Computed values

At the WC level, neutral V_Mg in MgO (magnesium oxide) (periodic cell with 32 atoms) (remark: doubtful: the moment doesn't fit the electron count, so bands are partly filled on this k-mesh) shows a net spin moment of the cell of 1.782 μB and a largest spin moment on one atom of 0.152 μB.